Computed values

SnSTe [R3m]
functional: GGA-PBE
calculated band-gap energy: 0.00 eV

NaAsF6 [Fm-3m]
functional: GLLB-SC
electron effective mass: 1.45 mₑ